DFT results

crystal & case & functional & remark & BE(Cu 2p3/2) relative to the Fermi edge with single-line experimental calibration [eV] & binding energy offset of the copper 2p3/2 photoemission peak from the substrate's own peak [eV] & Cu 2p3/2 CLS in the initial-state approximation, relative to the substrate peak [eV] & final-state (screening) contribution to the Cu 2p3/2 binding energy shift from the substrate line [eV] \\
\hline
clean Cu(111) surface & surface Cu atom (bonded to 9 Cu, and to Sn of the adsorbate; level with the adsorbate-free surface's top heavy atom; one of 2 alike) beside intact adsorbed Sn(NMe2)4, areal coverage of 0.67 per square nanometer & r2SCAN ΔSCF on r2SCAN+rVV10 geometries & its lab check passed, but had no case like this; partly dissociated, with a bond stretched by over 18%; at best metastable, as a reacted form is lower & 932.78 & -0.02 & -0.10 & 0.08 \\